Calculated properties

## SnK$_2$Cl$_4$I$_2$ (I4/mmm)
GW (G₀W₀@r²SCAN) results
theoretical band-gap energy: 3.75 eV

## Be$_2$Mg$_2$CsAs$_3$ (Pmmm)
TASK results
theoretical band-gap energy: 1.70 eV

## W$_7$Ti$_2$ (P$\bar{3}$m1)
PBEsol+DMFT results
theoretical band-gap energy: 0.00 eV

## Ta2Co6B (Fm-3m), spins ferromagnetic
HSE results
theoretical band-gap energy: 0.00 eV

## Pb$_2$SrBa$_3$O$_6$ (P$\bar{3}$m1)
PBEsol+D3(BJ) results
theoretical band-gap energy: 2.39 eV

## 21H-silicon carbide
HSE results
theoretical band-gap energy: 2.49 eV
expt.: SiC (α, P63mc): band gap = 2.9 eV (indirect, approximate)

## Cu4HfZrSe6 (Pm), +1.6% uniaxial strain along [010]
MN15 results
theoretical band-gap energy: 2.76 eV

## PbY$_6$Ge$_3$Si$_4$ (P1), (001) biaxial strain, ε = -1.5%
r²SCAN results
theoretical band-gap energy: 0.00 eV

## CsLiTlBi (R3m)
r²SCAN results
theoretical band-gap energy: 0.61 eV

## C$_6$H$_2$B$_2$Cl$_2$S$_4$ (P$\bar{1}$), at 2 gigapascals
HSE06+D3 results
theoretical band-gap energy: 3.68 eV

## ZnMgSe$_2$ (R3m)
DD-RSH-CAM results
theoretical band-gap energy: 3.60 eV

## CrAlF6 (P4/mmm), P4/mmm order with 33% unlike pairs
HSE results
theoretical band-gap energy: 3.96 eV

## Sc4PtAu2Ga (R-3m), on the lattice of Sc4PtCu2Ga
GGA-PBEsol results
theoretical band-gap energy: 0.00 eV

## Mn6PdPt3Ni4 (P1)
HSE results
remark: not the ground state
theoretical band-gap energy: 0.00 eV

## BiAuAs (P2$_1$3)
HSE results
theoretical band-gap energy: 0.00 eV

## Sr$_3$BaSeTe$_3$ (Amm2)
GGA-PBEsol results
theoretical band-gap energy: 1.53 eV

## GaPdBr$_6$ (P$\bar{1}$)
r²SCAN results
theoretical band-gap energy: 0.00 eV

## Bi2YS4Cl (C2/m), at 0.5 GPa
SCAN results
theoretical band-gap energy: 1.95 eV

## CrCs$_2$F$_5$ (P4/mmm)
evGW0@r²SCAN results
theoretical band-gap energy: 6.94 eV

## S (sulphur) (Cmcm), at 1.5 gigapascals
HSE06+D3 results
theoretical band-gap energy: 1.76 eV
expt.: S (Fddd) at ambient pressure: band gap = 2.5 eV

## WMoZr$_{10}$ (P$\bar{1}$)
r²SCAN results
theoretical band-gap energy: 0.00 eV

## Co$_2$B (dicobalt boride) (I4/mcm), +1% strain along the [110] axis, no transverse cell relaxation
HSE results
theoretical band-gap energy: 0.00 eV
expt.: unstrained Co2B (I4/mcm): band gap = 0 eV (a metal, no gap)

## Ag3Rh3Ir6Al4 (Cm), at 6 GPa
HSE results
theoretical band-gap energy: 0.00 eV

## B2 cobalt monosilicide, AFM, alternating (001) planes
rVV10 results
theoretical band-gap energy: 0.00 eV

## Zn2SiAs3 (Cm)
HSE results
theoretical band-gap energy: 0.00 eV

## Cu$_6$Ag$_6$RuCo$_3$ (Pm), +0.5% [100] uniaxial strain
HSE results
theoretical band-gap energy: 0.00 eV

## PdCo$_3$Fe (P$\bar{1}$)
MS-B86bl results
theoretical band-gap energy: 0.00 eV

## Rh$_3$W (P6$_3$/mmc)
WC results
theoretical band-gap energy: 0.00 eV

## ScTe (scandium monotelluride) (P6$_3$/mmc), (10$\bar{1}$0) biaxial strain, ε = +1.5%
HSE results
theoretical band-gap energy: 0.00 eV

## C$_{14}$H$_{16}$Cl$_2$N$_2$O$_6$ (P$\bar{1}$), at 2 gigapascals
LDA results
theoretical band-gap energy: 1.34 eV

## Ni$_2$Fe$_5$Mn (I4/mmm)
r²SCAN results
theoretical band-gap energy: 0.00 eV

## HfCdCu$_2$Se$_4$ (Fmm2)
HSE results
theoretical band-gap energy: 2.03 eV